DFT results

crystal & space group & system & theory & remark & result \\
\hline
cubic Cd1 Si1 Sr1 & F-43m & (210)-oriented surface & r²SCAN+rVV10 & - & surface energy γ 0.90 J m-2 \\
trigonal Cu1 I1 Te2 Zn2 & P3m1 & temperature: 300 & HSE06 & - & κL,c (300 K, BTE, HSE06) 2.68 W/(m K) \\
tetragonal Ba4 Ni1 O5 & P4/nmm & - & r2SCAN & - & theoretical lowest direct bandgap 1.02 eV \\
orthorhombic As1 Ho3 S1 Se1 & Imm2 & - & r²SCAN+rVV10 & - & formation energy -2.09 eV/atom \\
orthorhombic O2 Pb1 Pt1 & Pccm & - & r²SCAN+rVV10 & - & G-modulus 24 GPa; Young's modulus 67 GPa \\
rhombohedral Al2 Hg1 Se2 & R-3m & (0001)-oriented surface & r²SCAN+rVV10 & - & surface energy γ 0.12 J m-2 \\
alpha-CuMoO4 & - & temperature: 300 & HSE06 & without scattering by spins & κph at 300 K along the most thermally conductive direction, from the BTE at the HSE06 level 1.92 W/(m K); Tr(κL)/3 of the isotope-pure crystal at 300 K from the phonon Boltzmann equation with HSE06 1.42 W/(m K); phonon thermal conductivity along a at 300 K from the BTE with HSE06 force constants 1.90 W/(m K); HSE06 phonon thermal conductivity in the b direction at 300 K from Boltzmann transport theory 1.19 W/(m K); κL,c (300 K, BTE, HSE06) 1.04 W/(m K) \\
wolframite InTaO4 & - & (010)-oriented surface & r2SCAN & - & surface energy γ 0.97 J m-2 \\
monoclinic C1 Hf6 N5 & C2/m & - & r²SCAN with the coupling to phonons & - & electronic specific heat coefficient γ calculated with r2SCAN 11.34 mJ/(mol K²) \\
rhombohedral Al8 C5 Mn2 & R-3m & (10-14)-oriented surface & r2SCAN & - & E_vac − EF 3.82 eV \\
hexagonal C3 Mo2 W2 & P63/mmc & (10-10)-oriented surface & PBEsol & - & surface energy γ 3.41 J m-2 \\
rhombohedral Pd3 S1 & R32 & (10-11)-oriented surface & r2SCAN & perhaps lowered by a distortion & surface energy γ 0.70 J m-2 \\
hexagonal Be1 O7 W3 & P63 & (10-11)-oriented surface & r2SCAN & may be polar & surface energy γ 1.68 J m-2 \\
tetragonal F5 Rb2 Zr1 & P4/mmm & - & r²SCAN+rVV10 & - & formation energy -3.32 eV/atom \\
orthorhombic B1 N1 O2 Si1 & Ima2 & - & r2SCAN & - & magnetization M 0.00 μ_B/atom \\
monoclinic Ba1 O6 Ta1 V1 & P21 & - & r²SCAN+rVV10 & - & formation energy -3.09 eV/atom \\